At the HSE06 level, GaSc2N3 in Cmcm (Cmcm order with 22% unlike pairs) (remark: doubtful: it includes the strain energy of another functional's geometry) shows a total energy with respect to the Amm2-ordered phase of -24.65 meV per atom.
According to vdW-DF-cx, F7InKTl in #74 (Imm2 configuration, 0% heteroatomic pairs) (remark: doubtful: it includes the strain energy of another functional's geometry) has a total energy with respect to the Amm2-ordered phase of -1.736 meV per atom.
At the HSE06 level, InGa2BP4 in P1 shows a total energy with respect to the Amm2-ordered phase of -11.37 meV per atom.
According to HISS, GeNb4Si3W2 in #71 (remark: doubtful: it includes the strain energy of another functional's geometry) has a total energy with respect to the Amm2-ordered phase of -0.454 meV per atom.
At the HSE06 level, Ag2Ga2La3NiSn in #46 (remark: doubtful: it includes the strain energy of another functional's geometry) shows a total energy with respect to the Amm2-ordered phase of 2.544 meV per atom.
At the HSE06 level, In2Ir2NiSiTi3 in #38 (Pm configuration, 30% heteroatomic pairs) (remark: doubtful: it includes the strain energy of another functional's geometry) shows a total energy with respect to the Amm2-ordered phase of -0.014 meV per atom.
According to SG4, GeSn3TeSe3 in Immm (remark: doubtful: it includes the strain energy of another functional's geometry) has a total energy with respect to the Amm2-ordered phase of -1.633 meV per atom.
According to PBEsol, Cd2Hg2SeTe3 in #1 has a total energy with respect to the Amm2-ordered phase of 2.524 meV per atom.
At the r²SCAN level, AlGa2InMn2 in #8 (remark: doubtful) shows a total energy with respect to the Amm2-ordered phase of 3.518 meV per atom.
At the HSE06 level, Al4Cu2NiRh in #74 (remark: doubtful: it includes the strain energy of another functional's geometry) shows a total energy with respect to the Amm2-ordered phase of 0.162 meV per atom.
At the r²SCAN level, Ba3Bi2Li2NaSb in #46 (remark: doubtful: it includes the strain energy of another functional's geometry) shows a total energy with respect to the Amm2-ordered phase of 2.608 meV per atom.
According to SevenNet-l3i5 (machine-learned potential), As3Fe2Ti2Zr2 in #1 has a total energy with respect to the Amm2-ordered phase of 28.93 meV per atom.
According to HSE06, Cu2Ga3NiSc2Zr in #46 (remark: doubtful: it includes the strain energy of another functional's geometry) has a total energy with respect to the Amm2-ordered phase of -3.257 meV per atom.
According to HSE06, CaMgSe4Zn2 in #6 has a total energy with respect to the Amm2-ordered phase of -3.943 meV per atom.
At the PBEsol level, B2GaInP4 in #1 shows a total energy with respect to the Amm2-ordered phase of -6.956 meV per atom.
At the HSE03 level, Cd3HgS3Se in #44 (remark: doubtful: it includes the strain energy of another functional's geometry) shows a total energy with respect to the Amm2-ordered phase of 4.352 meV per atom.